DFT results

Compound & Space group & Theory & Remark & Result \\
\hline
monoclinic Ag4TeO5 & C2/c & r2SCAN shifted to the HSE06 gap & - & calculated absorption threshold measured from the band-gap energy 0.18 eV; direct absorption onset at α = 10 μm⁻¹ 2.77 eV; α_direct at λ = 589 nm 6.1 per μm; ideal PCE at 0.5 μm absorber thickness (direct transitions only) 26.1 % \\
monoclinic C4H12Br4CuN2 & C2/c & r2SCAN+rVV10 shifted to the HSE06 gap & - & calculated absorption threshold measured from the band-gap energy 0.01 eV; direct absorption onset at α = 10 μm⁻¹ 2.38 eV; α_direct at λ = 589 nm 0.99 per μm; ideal PCE at 0.5 μm absorber thickness (direct transitions only) 18.1 % \\
trigonal lithium cerium bromide (Li2CeBr6) & P-31m & r2SCAN+rVV10 shifted to the HSE06 gap & - & calculated absorption threshold measured from the band-gap energy 0.24 eV; direct absorption onset at α = 10 μm⁻¹ 2.89 eV; α_direct at λ = 589 nm 0.00 per μm; ideal PCE at 0.5 μm absorber thickness (direct transitions only) 6.7 % \\
monoclinic indium aluminum telluride (InAlTe3) & Cc & r2SCAN+rVV10 shifted to the HSE06 gap & - & calculated absorption threshold measured from the band-gap energy 0.33 eV; direct absorption onset at α = 10 μm⁻¹ 2.23 eV; α_direct at λ = 589 nm 5.2 per μm; ideal PCE at 0.5 μm absorber thickness (direct transitions only) 19.4 % \\
C19H13N & C2/c & r2SCAN+rVV10 shifted to the HSE06 gap & - & calculated absorption threshold measured from the band-gap energy 0.04 eV; direct absorption onset at α = 10 μm⁻¹ 2.71 eV; α_direct at λ = 589 nm 0.00 per μm; ideal PCE at 0.5 μm absorber thickness (direct transitions only) 9.5 % \\
rhombohedral RuNb3(PO4)6 & R3 & r2SCAN shifted to the HSE06 gap & - & calculated absorption threshold measured from the band-gap energy 0.03 eV; direct absorption onset at α = 10 μm⁻¹ 2.78 eV; α_direct at λ = 589 nm 0.00 per μm; ideal PCE at 0.5 μm absorber thickness (direct transitions only) 15.9 % \\
monoclinic thallium thorium tin sulfide (Tl2ThSnS4) & P2/m & r2SCAN+rVV10 shifted to the HSE06 gap & - & calculated absorption threshold measured from the band-gap energy 0.51 eV; direct absorption onset at α = 10 μm⁻¹ 2.53 eV; α_direct at λ = 589 nm 5.1 per μm; ideal PCE at 0.5 μm absorber thickness (direct transitions only) 18.3 % \\
monoclinic YbReSi2O7 & C2 & r2SCAN shifted to the HSE06 gap & - & calculated absorption threshold measured from the band-gap energy 0.04 eV; direct absorption onset at α = 10 μm⁻¹ 0.87 eV; α_direct at λ = 589 nm 1.4 per μm; ideal PCE at 0.5 μm absorber thickness (direct transitions only) 22.1 % \\
monoclinic Sr2SiTe2S2 & P2_1/m & r2SCAN+rVV10 shifted to the HSE06 gap & - & calculated absorption threshold measured from the band-gap energy 1.12 eV; direct absorption onset at α = 10 μm⁻¹ 3.03 eV; α_direct at λ = 589 nm 0.00 per μm; ideal PCE at 0.5 μm absorber thickness (direct transitions only) 5.5 % \\
trigonal ordered Rb0.5K0.5PbAs & P3m1 & r2SCAN+rVV10 shifted to the HSE06 gap & - & calculated absorption threshold measured from the band-gap energy 0.20 eV; direct absorption onset at α = 10 μm⁻¹ 1.68 eV; α_direct at λ = 589 nm 22 per μm; ideal PCE at 0.5 μm absorber thickness (direct transitions only) 17.8 % \\
orthorhombic Pb3O2I2 & Pnma & r2SCAN shifted to the HSE06 gap + SOC & - & calculated absorption threshold measured from the band-gap energy 0.23 eV; direct absorption onset at α = 10 μm⁻¹ 3.10 eV; α_direct at λ = 589 nm 0.00 per μm; ideal PCE at 0.5 μm absorber thickness (direct transitions only) 6.9 % \\
rhombohedral cobalt protactinium telluride (CoPaTe2) & R3m & r2SCAN+rVV10 shifted to the HSE06 gap & - & calculated absorption threshold measured from the band-gap energy 0.43 eV; direct absorption onset at α = 10 μm⁻¹ 1.40 eV; α_direct at λ = 589 nm 25 per μm; ideal PCE at 0.5 μm absorber thickness (direct transitions only) 17.3 % \\
BiAuSeS & R3m & r2SCAN shifted to the HSE06 gap + SOC & - & calculated absorption threshold measured from the band-gap energy 0.74 eV; direct absorption onset at α = 10 μm⁻¹ 1.97 eV; α_direct at λ = 589 nm 20 per μm; ideal PCE at 0.5 μm absorber thickness (direct transitions only) 12.2 % \\
monoclinic SrLaO2(O2) & Cm & r2SCAN shifted to the HSE06 gap & - & calculated absorption threshold measured from the band-gap energy 0.32 eV; direct absorption onset at α = 10 μm⁻¹ 2.16 eV; α_direct at λ = 589 nm 2.8 per μm; ideal PCE at 0.5 μm absorber thickness (direct transitions only) 17.0 % \\
triclinic rubidium silver osmium chloride (RbAgOsCl6) & P1 & r2SCAN+rVV10 shifted to the HSE06 gap & - & calculated absorption threshold measured from the band-gap energy 0.20 eV; direct absorption onset at α = 10 μm⁻¹ 2.47 eV; α_direct at λ = 589 nm 1.1 per μm; ideal PCE at 0.5 μm absorber thickness (direct transitions only) 26.2 % \\
tetragonal Cs2MoI2Cl4 & I4/mmm & r2SCAN+U+rVV10 shifted to the HSE06 gap & - & calculated absorption threshold measured from the band-gap energy 1.90 eV; direct absorption onset at α = 10 μm⁻¹ 3.27 eV; α_direct at λ = 589 nm 0.14 per μm; ideal PCE at 0.5 μm absorber thickness (direct transitions only) 5.8 % \\
monoclinic Y4TiO4Se4 & C2/m & r2SCAN shifted to the HSE06 gap & - & calculated absorption threshold measured from the band-gap energy 0.12 eV; direct absorption onset at α = 10 μm⁻¹ 1.54 eV; ideal PCE at 0.5 μm absorber thickness (direct transitions only) 29.2 % \\
trigonal tantalum vanadium iodide (TaVI6) & P-31m & r2SCAN+U+rVV10 shifted to the HSE06 gap & - & calculated absorption threshold measured from the band-gap energy 0.04 eV; direct absorption onset at α = 10 μm⁻¹ 2.61 eV; α_direct at λ = 589 nm 0.86 per μm; ideal PCE at 0.5 μm absorber thickness (direct transitions only) 18.1 % \\
monoclinic Cs2Ge2Se5 & C2/c & r2SCAN+rVV10 shifted to the HSE06 gap & - & calculated absorption threshold measured from the band-gap energy 0.19 eV; direct absorption onset at α = 10 μm⁻¹ 3.11 eV; α_direct at λ = 589 nm 0.00 per μm; ideal PCE at 0.5 μm absorber thickness (direct transitions only) 5.6 % \\
hexagonal radium thorium nitride (RaThN2) & P6_3/mmc & r2SCAN shifted to the HSE06 gap & - & calculated absorption threshold measured from the band-gap energy 0.34 eV; direct absorption onset at α = 10 μm⁻¹ 2.37 eV; α_direct at λ = 589 nm 3.6 per μm; ideal PCE at 0.5 μm absorber thickness (direct transitions only) 23.2 % \\
trigonal ordered SbSeBr0.5Cl0.5 & P3m1 & r2SCAN+rVV10 shifted to the HSE06 gap & - & calculated absorption threshold measured from the band-gap energy 0.16 eV; direct absorption onset at α = 10 μm⁻¹ 2.39 eV; α_direct at λ = 589 nm 5.1 per μm; ideal PCE at 0.5 μm absorber thickness (direct transitions only) 27.2 % \\
monoclinic potassium tantalum sulfide (K3Ta2S11) & C2/c & r2SCAN+rVV10 shifted to the HSE06 gap & - & calculated absorption threshold measured from the band-gap energy 0.03 eV; direct absorption onset at α = 10 μm⁻¹ 3.18 eV; α_direct at λ = 589 nm 0.00 per μm; ideal PCE at 0.5 μm absorber thickness (direct transitions only) 9.8 % \\
monoclinic europium magnesium hydride (Eu2Mg3H10) & C2/m & r2SCAN shifted to the HSE06 gap & - & calculated absorption threshold measured from the band-gap energy 0.18 eV; direct absorption onset at α = 10 μm⁻¹ 2.74 eV; α_direct at λ = 589 nm 0.00 per μm; ideal PCE at 0.5 μm absorber thickness (direct transitions only) 14.6 % \\
trigonal ordered Mg0.5Hg0.5Te & P3m1 & r2SCAN+rVV10 shifted to the HSE06 gap & - & calculated absorption threshold measured from the band-gap energy 0.03 eV; direct absorption onset at α = 10 μm⁻¹ 2.12 eV; α_direct at λ = 589 nm 9.6 per μm; ideal PCE at 0.5 μm absorber thickness (direct transitions only) 30.2 % \\
tetragonal LiAcAsH & P4/nmm & r2SCAN shifted to the HSE06 gap & - & calculated absorption threshold measured from the band-gap energy 0.35 eV; direct absorption onset at α = 10 μm⁻¹ 2.14 eV; α_direct at λ = 589 nm 6.1 per μm; ideal PCE at 0.5 μm absorber thickness (direct transitions only) 21.1 % \\
Rb2TlPaTe4 & P2/m & r2SCAN+rVV10 shifted to the HSE06 gap & - & calculated absorption threshold measured from the band-gap energy 0.53 eV; direct absorption onset at α = 10 μm⁻¹ 2.18 eV; α_direct at λ = 589 nm 5.1 per μm; ideal PCE at 0.5 μm absorber thickness (direct transitions only) 18.6 % \\
monoclinic ordered Cs0.5Rb1.5NpS3 & C2/m & r2SCAN+rVV10 shifted to the HSE06 gap & - & calculated absorption threshold measured from the band-gap energy 0.12 eV; direct absorption onset at α = 10 μm⁻¹ 3.47 eV; α_direct at λ = 589 nm 0.00 per μm; ideal PCE at 0.5 μm absorber thickness (direct transitions only) 15.2 % \\
trigonal nickel palladium plutonium oxide (NiPdPuO6) & P-31c & r2SCAN+U shifted to the HSE06 gap & - & calculated absorption threshold measured from the band-gap energy 0.13 eV; direct absorption onset at α = 10 μm⁻¹ 2.13 eV; α_direct at λ = 589 nm 0.00 per μm; ideal PCE at 0.5 μm absorber thickness (direct transitions only) 18.1 % \\
hexagonal LaTeF & P-6m2 & r2SCAN shifted to the HSE06 gap & - & calculated absorption threshold measured from the band-gap energy 0.06 eV; direct absorption onset at α = 10 μm⁻¹ 2.73 eV; α_direct at λ = 589 nm 3.6 per μm; ideal PCE at 0.5 μm absorber thickness (direct transitions only) 29.4 % \\
Sr5Sb2O2 & Ima2 & r2SCAN+rVV10 shifted to the HSE06 gap & - & calculated absorption threshold measured from the band-gap energy 0.05 eV; direct absorption onset at α = 10 μm⁻¹ 2.26 eV; α_direct at λ = 589 nm 4.8 per μm; ideal PCE at 0.5 μm absorber thickness (direct transitions only) 21.1 % \\
monoclinic thallium lanthanum holmium sulfide (Tl3La2HoS6) & C2/m & r2SCAN+rVV10 shifted to the HSE06 gap & 4f levels left out & calculated absorption threshold measured from the band-gap energy 0.92 eV; direct absorption onset at α = 10 μm⁻¹ 3.82 eV; α_direct at λ = 589 nm 0.00 per μm; ideal PCE at 0.5 μm absorber thickness (direct transitions only) 2.1 % \\
monoclinic Fe(SO4)2 & C2/m & r2SCAN+U+rVV10 shifted to the HSE06 gap & - & calculated absorption threshold measured from the band-gap energy 0.19 eV; direct absorption onset at α = 10 μm⁻¹ 2.20 eV; α_direct at λ = 589 nm 4.8 per μm; ideal PCE at 0.5 μm absorber thickness (direct transitions only) 23.0 % \\